First-principles data

Calculations on P_{W} in 2H-WSe₂ in #194 with HSE (remark: this method missed its lab check) yield a (0/-) level relative to the valence band maximum of 0.51 eV and a (0/-) level's depth below the conduction band minimum of 1.01 eV.
With r2SCAN+rVV10, we obtain for wurtzite ZnO co-doped with Li (4.17% of cation sites) and B (4.17% of cation sites) (σ = 0, single SQS configuration, Zn₄₄Li₂B₂O₄₈) (remark: not checked against measurements) a thickness-extensional coupling factor squared, k_t² of 8.1 %.
With GGA-PBEsol, we obtain for L12 NbZn₃ in #221 (after r2SCAN structural relaxation) an average Fermi velocity of 6.22 ×10⁵ m/s.
Calculations on the gas-phase reaction CH3CH2OH + Si(OH)3(Si(OH)3) → SiH(OH)3 + Si(OH)3(OCH2CH3) (second reactant: a molecular model of an oxygen vacancy, which is an Si-Si bond; surface modeled: silica) with ωB97M-V//ωB97X-D3(BJ) yield a transmission coefficient κ (Eckart tunneling, highest TS, 100 °C) of 1, a transmission coefficient κ (Eckart tunneling, highest TS, 200 °C) of 1, a transmission coefficient κ (Eckart tunneling, highest TS, 300 °C) of 1 and a transmission coefficient κ (Eckart tunneling, highest TS, 400 °C) of 1.
With PBEsol on rescaled r2SCAN geometries, we obtain for a free-standing 1.33 nm diameter [111] nanowire of RuAl in Pm-3m (54 atoms per repeat, as Al27Ru27) (remark: this method missed its lab check on elements' work functions) a workfunction ϕ of 4.68 eV.
With HSE06 on r2SCAN geometries, we obtain for a Zn atom (bonded to 4 O and 1 H; to 5 O without the defect; 1.86 Å from the defect) at an O vacancy holding one H (charge +1; as H on metal; the missing O was bonded to 1 In, 1 Ga and 1 Zn; nearest metals Ga at 1.7 Å, Zn at 1.9 Å, In at 2.9 Å, Zn at 3.5 Å and Ga at 3.5 Å) in amorphous phase of In-Ga-Zn-O with 1:2:1 cation stoichiometry (remark: such values missed their lab check; a learned potential made the glass; includes a lasting rearrangement of the glass) a nuclear quadrupole coupling constant C_Q of ⁶⁷Zn of 13.4 MHz.
With HSE, we obtain for Se_{O} in baddeleyite-type HfO₂ (oxygen site having 3 hafnium neighbours, mean distance 2.08 Å, excess of spin-up over spin-down worth 0 μB at charge +4 and 1 μB at charge +3, charge +4 relaxed to a metastable form) (remark: it has rearranged away from the named sites; one charge is never the lowest (negative U)) a (4+/3+) level relative to the valence band maximum of 1.82 eV and a (4+/3+) level's depth below the conduction band minimum of 3.90 eV.
With rev-vdW-DF2//r2SCAN+rVV10, we obtain for the etch step *MgBr + HBr(g) → *MgBr-Br + H (on 1 O) (HBr splitting its H-Br bond; once the site has reacted with 1 HBr) on (100) face of MgO with no preadsorbed species (A_cell = 1.41 nm²) (remark: not checked against measurements; other bonds change too; the product isn't quite the equation's) a ΔE (separated reactants → product) of -1.01 eV.